Simulation summary

* stepped Ir(100) surface with a single Cr adatom at a close-packed step: RPBE energy at the step's foot relative to the terrace -0.335 eV
* a single Nb adatom at a close-packed step of Ta(110): RPBE energy at the step's foot relative to the terrace -1.177 eV
* isolated In adatom at the B-type step (triangular microfacet) on Ag(111): RPBE energy at the step's foot relative to the terrace -0.358 eV
* one Pt adatom at the A step of Mg(0001), the step with a square microfacet: r²SCAN+rVV10 (remark: the adatom is metastable, as it's lower once it enters or rearranges the surface) energy at the step's foot relative to the terrace -1.199 eV